DFT results

formula & symmetry & functional & remark & relative total energy (C2221 phase taken as zero) [meV/atom] \\
\hline
stishovite (SiO2) & P42/mnm & PBEsol & doubtful & 60.15 \\